rev-vdW-DF2 predicts that Rh(C2H4)2(acac) adsorbed on Rh(111) precovered with 7.6 O per nm² (1.57 nm² cell, acac: acetylacetonate) (remark: the layer has a lower arrangement that the search missed) has a maximum Rh–C bond distance in the adsorbate of 2.16 angstrom, a longest intra-adsorbate C-C bond length of 1.50 angstrom, a d_Rh–O of the adsorbed species of 2.03 angstrom and a maximum C–O bond distance in the adsorbate of 1.29 angstrom.
RPBE on rescaled r²SCAN geometries gives He migration by the interstitial mechanism in ZrSi2 (space group Cmcm) (remark: not checked against measurements; reaching this path from the most stable site may cost more) a diffusion barrier in the (010) plane without zero-point correction of 1.44 eV and a migration energy Em within the (010) plane including r2SCAN ZPE of 1.39 eV.
r²SCAN on r²SCAN+rVV10 geometries gives an O atom (in CH3O3S; bonded to S, and to Ti of the surface; one of 2 alike) of reacted MeSO3H (split into CH3O3S (on Ti) and H (on O)) on hydroxylated anatase TiO2(001), with 4.7 terminal OH per nm² (coverage 0.78 per nm²) (remark: the real surface's full reconstruction is left out; other products may be lower) a Bader effective charge of oxygen in the ground state of -1.35 e, an atoms-in-molecules (AIM) charge on O with the core vacancy present and its charge counted of -0.77 e, a Bader electron gain ΔN of the adsorbate in response to core ionization (overestimates the transferred charge) of 0.19 and a range of initial-state O 1s core-level shifts among like atoms (max − min) of 0.16 eV.
optB88-vdW//rev-vdW-DF2 predicts that (CH₃)₂NNH₂* → N(CH₃)₂* + NH₂* on CH₃-precovered Ru(0001) (5.9 CH₃/nm²) (1.02 nm² cell) (remark: the same calculation in rev-vdW-DF2 missed its lab check on clean surfaces' barriers; any barrier to entering the layer is left out) has an energy of the activated complex relative to the reactant in the gas phase of -0.72 eV.
DD-PBE0 on HSE06 geometries predicts that the H–Si complex (Hᵢ–Si_Ga) in gallium phosphide (charge +1, spin 1/2, about C3v symmetry, nucleus: P with 1 Si at 2.24 Å and 3 Ga at 2.38 to 2.41 Å, 4.31 Å from the atom with the most spin, mean of 3 alike) (remark: this charge is never the stable one; the isotropic part lacks core polarization) has an A_iso(³¹P) of 6.68 MHz and a ³¹P anisotropic hyperfine coupling constant b (A∥ = a + 2b) of 7.52 MHz.
r²SCAN-D4//ωB97X-D3(BJ) predicts that the gas-phase dissociative electron attachment e⁻ + Mo(CO)(NH₃) → Mo(NH₃)⁻ (as loosely held pieces) + CO (remark: not checked against measurements) has a reaction threshold energy from thermochemistry at 0 K of 1.27 eV.
LAK on r²SCAN geometries gives an In atom (bonded to 5 O at 2.04 to 2.22 Å) in a-InZnO (In:Zn = 2:1) (defect-free, quenched sample 8) (remark: such values missed their lab check, which had only other elements; a learned potential made the glass; the sign means little, as η is near 1) a QCC C_Q for In-115 of 146 MHz.
HSE06 predicts that Ga on Si's site next to interstitial Li in α-quartz SiO2 (space group P3221) (charge -1, spin 1/2, about C1 symmetry, nucleus: O with 1 Si at 1.57 Å and 1 Ga at 1.88 Å, 1.88 Å from the atom with the most spin) (remark: this charge is never the stable one) has a ¹⁷O Fermi contact term of -120 MHz, a uniaxial hyperfine constant b of the oxygen-17 nucleus (A∥ = a + 2b) of -19.1 MHz, a ∫(ρ↑ − ρ↓) dV over the atom's Voronoi cell of 0.127 electrons, a s-projected spin magnetization within the atom's PAW sphere of 0.013 electrons and a p-orbital spin population in the atom's PAW sphere of 0.089 electrons.
PBEsol on r²SCAN geometries predicts that Li diffusion by exchange with a vacancy in RuTi (space group Pm3̄m, cubic) (on Ti's site, paired with a vacancy of Ti) (remark: not checked against measurements; an upper bound; activation energies built on it missed their lab check) has a 3D migration barrier of 2.68 eV and an energy of the highest solute–vacancy exchange transition state above the lowest-energy solute–vacancy pair of 1.55 eV.
r²SCAN + T-matrix and Boltzmann transport gives interstitial Mg in monoclinic HfO2 (space group P21/c) (charge +2, no free-carrier scattering, 1e20 defects/cm³) (remark: this method missed its lab check on dopants that give free carriers; the defect's scattering is probably a little low; the host's anharmonic force constants fit less well than usual) an avg. phonon-defect scattering rate (ΔIFC only, f = 1.5 THz) of 3.4 ns⁻¹, an avg. phonon-defect scattering rate (ΔIFC only, f = 2 THz) of 11 ns⁻¹, an avg. phonon-defect scattering rate (ΔIFC only, f = 3 THz) of 70 ns⁻¹, an avg. phonon-defect scattering rate (ΔIFC only, f = 4 THz) of 80 ns⁻¹, an avg. phonon-defect scattering rate (ΔIFC only, f = 6 THz) of 110 ns⁻¹ and an avg. phonon-defect scattering rate (ΔIFC only, f = 8 THz) of 100 ns⁻¹.
LAK on r²SCAN geometries predicts that an In atom (neighbours O at 2.07, 2.09, 2.12, 2.27 and 2.28 Å; nearest metal Ga at 2.97 Å; 3.85 Å from the defect) at an O vacancy holding one H (charge 0; as H on metal; the missing O was bonded to 1 In and 2 Ga; nearest metals Ga at 1.7 Å, In at 2.2 Å, Ga at 2.9 Å, Ga at 3.2 Å and Ga at 3.6 Å) in non-crystalline In–Ga–Zn oxide with [In]:[Ga]:[Zn] = 1:4:1 (remark: a learned potential made the glass; it may ionize in a larger cell; this form is never the stable one in HSE06) has a s-projected atomic spin population (PAW sphere) of 0.003 electrons, a p-orbital spin population in the atom's PAW sphere of 0.000 electrons and a d component of the site-projected spin magnetisation (PAW sphere) of 0.000 electrons.
HSE06 on r²SCAN geometries gives wurtzite CdSe (P63mc) with Ga on 2.78% of the Cd sites (4.9×10²⁰ cm⁻³) (periodic array of neutral dopants, at the undoped r2SCAN+rVV10 lattice, no spin-orbit coupling) (remark: not checked against measurements) a root-mean-square matrix element for electron scattering by dopants, multiplied by the cell volume, at wavevector transfer 0.45 Å⁻¹ and 0.98 eV from the band edge of 240 eV Å³.
r²SCAN+rVV10//rev-vdW-DF2 gives the conversion of cyclo[CH(SiH₃)CHCHCHCH](ads) to Cp(ads) and SiH₃(ads) on HfSi(210) terminated by silicon (cell setting b < c < a) (remark: the same calculation in rev-vdW-DF2 missed its lab check) an activation energy from the adsorbed reactant of 0.45 eV and an energy of the activated complex relative to the reactant in the gas phase of -1.63 eV.
DD-PBE0 on HSE06 geometries gives the O–Mg complex (Oᵢ–Mg_Si) in 4H-silicon carbide (4H polytype, charge +1, spin 1/2, on the quasi-cubic site of Si, about C1 symmetry, nucleus: Mg with 1 O at 1.99 Å and 4 C at 2.02 to 2.46 Å, part of the defect, 2.1 Å from the atom with the most spin) an e²qQ/h for ²⁵Mg of -17.9 MHz and a ∫(ρ↑ − ρ↓) dV over the atom's Voronoi cell of 0.055 electrons.
HSE06 on r²SCAN geometries gives an interstitial Mn atom in organosilicate glass (SiCOH) with 25% CH₂ bridges (charge 0, mean over cells' lowest sites) (remark: not checked against measurements; the glass is a bond-switching model) a solution energy referenced to the isolated Mn atom of -0.74 eV.
r²SCAN-D4//ωB97X-D3(BJ) gives the gas-phase ion-pair formation e⁻ + PH2(SMe) → PH2⁻ + SMe⁺ (rearranged) + e⁻ (remark: not checked against measurements) a reaction threshold energy from thermochemistry at 0 K of 9.45 eV.